Simulation summary

α-cristobalite SiO2(101) with 4.9 single silanols per nm², reaction O-GaEt2* + O3 → O-GaEt(CH2CH2-OOOH)* (oxidant's insertion; following O-H* + GaEt3 → O-GaEt2* + C2H6; the grafted Ga is bonded to one O and one OH of the surface), 1.63 nm² cell; ωB97M-V//r2SCAN+rVV10 (remark: not checked against measurements; a higher saddle may lie on the way; a lower path may exist; an electron probably moves on adsorption; one determinant describes ozone poorly; the surface has already gained unpaired spins); Ea from the adsorbed state 1.14 eV